Computed values

Calculations on Ruddlesden-Popper Sr5Ti4O13 with 2 La for Sr and 2 Na for Sr in 2 formula units (lowest arrangement found, stress-free, space group P1, the ideal Ruddlesden-Popper cell's axes a ≤ b) with DFT (LDA) (remark: not checked against measurements; includes local shifts around the defects) yield a mean polar displacement Δ_Ti along a of 0.002 Å, an average b-axis polar displacement of titanium atoms of 0.002 Å and an average polar displacement of Ti along c of 0.008 Å. With DFT-PBEsol, we obtain for perovskite BaTiO3 with 1 Na for Ba and 1 Nb for Ti in 8 formula units (one quasi-random cell, stress-free, space group R3m, pseudocubic axes a ≤ b ≤ c) (remark: not checked against measurements; includes local shifts around the defects) a mean polar displacement Δ_Ti along a of 0.097 Å, an average b-axis polar displacement of titanium atoms of 0.097 Å and an average polar displacement of Ti along c of 0.097 Å.